Simulation summary

[r2SCAN] TaAl3 (space group I4/mmm, #139), D0₂₂, uniaxial deformation normal to (110) with the transverse lattice clamped: distance between the Ta-Al neighbours that the load stretches most (at 15% tensile strain) = 3.117 Å, distance between the Ta-Al neighbours that the load stretches most (at 18% tensile strain) = 3.198 Å, distance between the Ta-Al neighbours that the load stretches most (at 21% tensile strain) = 3.279 Å, distance between the Ta-Al neighbours that the load stretches most (at 24% tensile strain) = 3.361 Å, distance between the Ta-Al neighbours that the load stretches most (at 27% tensile strain) = 3.442 Å